Calculated properties

Compound; Space group; System; Functional; Remark; Result; experiment
gas-phase reaction Al(iPr-amd)(CH3)2 → Al(CH3CH(CH3)NC(CH3)NCHCH3)(CH3)2 + CH3; -; iPr-amd: N,N'-diisopropylacetamidinate; ωB97M-V//PBE0-D3(BJ); not checked against measurements; 298 K enthalpy of reaction 325.1 kJ mol⁻¹; -
amorphous InGaZnO4 (cooled at 270 K/ps); -; O atom (bonded to 2 In, 1 Ga and 1 Zn at 1.85 to 2.57 Å), defect-free, quenched sample 6; r2SCAN; "such values missed their lab check; a learned potential made the glass"; "¹⁷O C_Q 2.10 MHz; quadrupolar asymmetry parameter ηQ 0.83"; -
gas-phase dissociative ionization e⁻ + ZrCl4(thf) → ZrCl3(thf)⁺ + Cl + 2 e⁻; -; thf: tetrahydrofuran; r2SCAN-D4//ωB97X-D3(BJ); not checked against measurements; thermochemical reaction threshold ΔE(0 K) 10.47 eV; -
(010)-oriented 180° domain boundary in polar orthorhombic ZrO2, space group Pca2_1; -; with the tetragonal pattern reversed and the polar layers shifted by half a cell, at -3% biaxial strain across the polar axis; LDA on r2SCAN+rVV10 geometries; "not checked against measurements; the cell's two walls differ"; "DW energy 179.9 mJ/m²; domain-wall migration barrier for a one-step shift of the whole wall, with O staying in its cation tetrahedron 168.4 mJ/m²"; -
zinc-blende BN; -; vacancy on N's site, 1×10²⁰ cm⁻³ of defects in the +1 charge state, neglecting phonon-carrier scattering; PBEsol (partly with r2SCAN force constants) + T-matrix and Boltzmann transport; "the same calculation in r2SCAN missed its lab check on dopants that give free carriers; the defect's scattering is probably a little low; from a small supercell, whose images affect the defect strongly; a lower structure may have been missed; this charge state may not be the stable one"; "defect contribution to the mean phonon scattering rate at 3 THz 0.21 ns⁻¹; defect contribution to the mean phonon scattering rate at 4 THz 0.72 ns⁻¹; defect contribution to the mean phonon scattering rate at 6 THz 4.5 ns⁻¹; defect contribution to the mean phonon scattering rate at 8 THz 21 ns⁻¹; defect contribution to the mean phonon scattering rate at 12 THz 210 ns⁻¹; defect contribution to the mean phonon scattering rate at 16 THz 130 ns⁻¹"; -
a Si dangling bond (backed by three N) near the interface of Si3N4 on the polar faces of Al0.25Ga0.75N; -; 1.0 Å into the amorphous Si3N4 from interface 2, the N face, (000-1), of Al0.25Ga0.75N against Si3N4; HSE06; one site in one model; "total spin moment in charge state 0 1 Bohr magnetons; minimum bond length at the Si atom (Si–N bond), charge state 0 1.761 angstrom; IAO charge on the silicon atom (q = 0) 1.09 e; largest Hirshfeld atomic magnetic moment, on Si, in charge state 0 0.56 Bohr magnetons"; -
polar orthorhombic Pca21 phase of ZrO2 in which yttrium replaces 12.5% of the cations, filling consecutive cation planes normal to c one at a time, and 3.12% of the oxygen atoms are removed for charge balance; -; unstrained Zr28Y4O62 supercell; PBEsol; "not checked against measurements; the polar phase is strongly distorted"; calculated band gap Eg (counting any defect levels) 3.63 eV; -
amorphous HfO2 with 6.7 OH per nm²; -; reaction InMe3 → InMe2* + Me* (InMe3 = trimethylindium), 1.19 nm² cell, gas at 10 Pa; transition-state theory on optB88-vdW//r2SCAN+rVV10; "r2SCAN+rVV10 missed its lab check on sticking probabilities; one patch of a glass that a learned potential made; the product can fall back, so it assumes a further step that takes 1 s; the saddle may be that of another motion; with estimated vibrations"; "log₁₀ of the net reaction rate per surface site (s⁻¹) at 150 °C, side reactions ignored -4.2; log₁₀ of the net reaction rate per surface site (s⁻¹) at 250 °C, side reactions ignored -6.2; log₁₀ of the net reaction rate per surface site (s⁻¹) at 350 °C, side reactions ignored -7.6; log₁₀ of the net reaction rate per surface site (s⁻¹) at 450 °C, side reactions ignored -8.6"; -
reaction tmm* → CH2CCH2* + CH2* on Cu(111); -; tmm: trimethylenemethane; RPBE//rev-vdW-DF2; the saddle has no imaginary mode on a rigid slab; Ea from the adsorbed reactant 2.14 eV; -
sinoite (Si2N2O); -; antimony substituting for silicon, charge 0, spin 1/2, about C1 symmetry, nucleus: N with 2 Si at 1.71 to 1.72 Å and 1 Sb at 2.02 Å, 2.02 Å from the atom with the most spin; HSE06; -; "¹⁴N isotropic hyperfine coupling constant 7.31 MHz; ¹⁴N dipolar HFCC A_dip (A∥ = A_iso + 2A_dip) 1.04 MHz; ¹⁴N nuclear quadrupole coupling constant -2.85 MHz; electric field gradient asymmetry parameter 0.52; spin density integrated over the atom's Voronoi cell 0.017 electrons; site-projected net spin of s character (PAW sphere) 0.002 electrons"; -
zinc-blende GaAs; -; oxygen substituting for arsenic, off-centre O configuration, q = -1, n_def = 1 × 10^20 cm^-3, phonon–electron scattering omitted; HSE06 (partly with r2SCAN force constants) + T-matrix and Boltzmann transport; "the same calculation in r2SCAN missed its lab check on dopants that give free carriers; the defect's scattering is probably a little low; from a small supercell, whose images affect the defect strongly"; "LTC at 300 K with a 20 nm boundary MFP 4.93 W/m·K; LTC at 300 K with a 100 nm boundary MFP 8.25 W/m·K; LTC at 300 K with a 1000 nm boundary MFP 11.2 W/m·K"; -
wurtzite GaN; P63mc; Li on Ga's site, net spin 2 μB at charge 0 and 1 μB at charge -1; DD-r2SCAN; -; "acceptor level (0/-) above Ev 0.88 eV; acceptor level (0/-) below Ec 2.81 eV"; "GaN (P63mc): defect level above the valence band = 0.75 eV (for Li, acceptor, approximate, from broad PL band assuming conduction band to acceptor recombination, photoluminescence); GaN (wurtzite, P63mc): defect level above the valence band = 0.75 eV (for Li, acceptor, Ga site)"
Pt2LaGe2; P4/nmm, #129; crystal structure from r2SCAN; r2SCAN + SOC + Boltzmann transport with a constant mean free path; "the same calculation in r2SCAN missed its lab check; so anisotropic that a polycrystal's value can lie far from the mean"; "ordinary RH (B ∥ a, B → 0, 295 K) 1.19 ×10⁻¹⁰ m³/C; low-field ordinary RH (295 K, H ∥ c) -0.844 ×10⁻¹⁰ m³/C; directionally averaged low-field Hall coefficient R0 at T = 295 K 0.514 ×10⁻¹⁰ m³/C"; -
single Cu adatom on Mo(110) with Sb in a quarter of its top layer; -; -; transition-state theory on r2SCAN+rVV10; "not checked against measurements; a lower site may have been missed; the added element's arrangement is assumed; the prefactor is assumed, and may be tenfold off"; "rate per path of the adatom exchange mechanism with a surface-layer atom at 25 °C 390 s⁻¹; rate per path of the adatom exchange mechanism with a surface-layer atom at 100 °C 38000 s⁻¹; rate per path of the adatom exchange mechanism with a surface-layer atom at 250 °C 6.9e+06 s⁻¹; rate per path of the adatom exchange mechanism with a surface-layer atom at 400 °C 1.2e+08 s⁻¹"; -
bare Ru(0001); -; "(cyclopentadienyl)tris(dimethylamido)hafnium adsorbed on a full inhibitor layer of iodoethane (bound by EtI → C2H4* + I* + ½ H2; 2.5 per nm²), less one molecule per cell,, 1.57 nm² cell"; transition-state theory on optB88-vdW//r2SCAN+rVV10; "not checked against measurements; with estimated vibrations"; "Arrhenius activation energy of molecular desorption at 250 °C 1.90 eV; lg(k_des/s⁻¹), molecular desorption, T = 150 °C 1.3; lg(k_des/s⁻¹), molecular desorption, T = 250 °C 5.6; lg(k_des/s⁻¹), molecular desorption, T = 350 °C 8.5"; -
C; Fd-3m, #227; nitrogen substitutional, charge 0, 1 unpaired e⁻, defect conc. 1E20/cm³; r2SCAN + T-matrix and Boltzmann transport; "this method missed its lab check; leaves out scattering by the defect's spin or reorientation"; "phonon thermal conductivity degradation (T = 300 K) 53 %; additional thermal resistivity at 300 K 0.48 m K/kW"; -